Calculated properties

| Formula | Symmetry | Case | Theory | Remark | Result |
|---|---|---|---|---|---|
| GeBiSe | C2/m | - | rev-vdW-DF2 | - | calculated E_g 0.00 eV |
| UCu2P2O10 | C2/m | - | HISS | - | calculated smallest direct gap 5.099 eV; orientationally averaged effective hole mass (harmonic average) 1.683 m_e; maximum atom-resolved spin moment 0.810 μ_B |
| TlSbP2S6 | P21 | - | DFT (PBEsol) | - | heat of formation -0.33 eV/atom |
| C8H16N2O8S2 | P-1 | -1.5% uniaxial strain along [001] | HSE06+D3 | - | distance from S to its farthest first-shell neighbor 1.338 Å |
| UNi4Al | F-43m | +1% biaxial strain in the (001) plane | BEEF-vdW | - | electronic density of states near the Fermi level (within about 0.2 eV) 1.701 states/eV per atom; total energy per atom referenced to zero strain 1.587 meV atom⁻¹; average of the two in-plane principal stresses (tension taken as positive) 1.859 GPa |
| Hf3PtCu2Zn3 | P-62m | - | DFT (PBEsol) | - | electronic density of states near the Fermi level (within about 0.2 eV) 0.826 states/eV per atom |
| CaC2 (calcium carbide) | I4/mmm | (001) in-plane biaxial strain of +1.5% | AM05 | - | calculated E_g 1.23 eV |
| AuCu2Al3 | P4/mmm | - | HSE06 hybrid DFT | doubtful: it includes the strain energy of another functional's geometry | heat of formation -0.20 eV/atom |
| Fe2Pt3Pd2 | C2/m | - | EAM (force field) | - | lowest zone-centre optic mode frequency (negative when imaginary) 69.12 cm^-1 |
| K2NbBr2I4 | I4/mmm | - | HSE06 hybrid DFT | doubtful: it includes the strain energy of another functional's geometry | heat of formation -1.19 eV/atom |
| Co3InSn2 | P4mm | - | SCAN+rVV10 | - | electronic density of states near the Fermi level (within about 0.2 eV) 0.636 states/eV per atom; spin polarization near E_F -57.00 %; maximum atom-resolved spin moment 1.827 μ_B |
| ScRhCoSi2 | C2 | - | SevenNet-0 (machine-learned potential) | - | bulk modulus K 159 GPa |
| MgAgScSe3 | Cm | - | mBEEF | doubtful | orientationally averaged effective hole mass (harmonic average) 1.361 m_e |
| CdZn6Se7 | R3m | (0001) in-plane biaxial strain of +0.75% | r2SCAN meta-GGA | - | orientationally averaged effective hole mass (harmonic average) 0.437 m_e; total energy per atom referenced to zero strain 0.999 meV atom⁻¹; average of the two in-plane principal stresses (tension taken as positive) 0.898 GPa |
| Ni5Si3 | Cmmm | - | r²SCAN-L | doubtful: it includes the strain energy of another functional's geometry | heat of formation -0.38 eV/atom |
| Ba2PtNiSb2 | P-6m2 | - | GAM | - | total magnetic moment per atom 0.07 μB/atom |
| ZrTiPt10 | C2/m | - | DFT (PBEsol) | - | heat of formation -0.66 eV/atom |
| Mo3InO9 | P6mm | uniaxial strain ∥ [0001]: +3.6%, transverse dimensions constant | HSE06 hybrid DFT | - | maximum atom-resolved spin moment 0.356 μ_B |
| ordered Sn0.5Ge0.5O2 | I-4 | - | MACE-MPA-0 (machine-learned potential) | - | volume per atom 19.9 A^3/atom |
| GaVSe4 | P2_12_12 | - | r2SCAN meta-GGA | doubtful: the cells may be in different spin or electronic states, so their differences needn't come from the stated change | relative energy E_rel (reference: Pnc2 ordering) -31.90 meV atom⁻¹ |
| BaMgNi5P2 | P4/mmm | - | r2SCAN meta-GGA | - | electronic density of states near the Fermi level (within about 0.2 eV) 0.627 states/eV per atom |
| Mg2SnO4 | C2/m | - | r2SCAN meta-GGA | - | onset energy of strong light absorption (abs. coeff. 10/μm) 4.632 eV; optical reflectivity at a wavelength of 589 nm 8.988 %; n(589 nm) 1.856; extinction coefficient at 589 nm 0.000; n(193 nm) 2.034; extinction coefficient at 193 nm 0.401 |
| Mo2S2SeTe | P3m1 | (0001) in-plane biaxial strain of -1% | GW (G₀W₀@PBE) | - | calculated smallest direct gap 1.623 eV |
| ScAgNiGa | P-3m1 | - | PET-OMat-S (machine-learned potential) | - | lowest zone-centre optic mode frequency (negative when imaginary) 75.58 cm^-1 |